Simulation summary

Task: estimate the r2SCAN meta-GGA result for the point defect Si_i in zinc blende SiC (3C, q = +4, Td).
Answer: mean distance from Si to 4 C neighbours (for the defect's Si) 1.827 Å and net spin moment 0 μB